With r2SCAN-D4//ωB97X-D3(BJ), we obtain for the gas-phase ion-pair formation e⁻ + VHEt3 → VEt3⁺ (rearranged) + H⁻ + e⁻ (remark: not checked against measurements) a reaction threshold energy from thermochemistry at 0 K of 7.65 eV.